First-principles data

CdI2-type zirconium(IV) telluride was studied in r2SCAN meta-GGA, where its plasmonic quality −ε1/ε2 at 250 nm equals 0.09, its reflectance at 250 nm equals 44 %, its transmittance of daylight through a film 10 nm thick equals 61 % and its contrast of the reflectance between polarisations at 250 nm equals 3 points.